Computed values

With DFT-r2SCAN, we obtain for Hf2Rh3In in #164 a color coordinate L* of 67, a CIE a* of 1, a b* of -5 and a C*_ab of 5.
With r²SCAN shifted to the HSE06 gap, we obtain for BaSc2O(BO3)2 in R32 a n_∞ of 1.61, an ε_inf of 2.58, a refractive index at 589 nm of 1.63, a static electronic birefringence of 0.016, a Δn at 589 nm of 0.018 and an Abbe number of 46.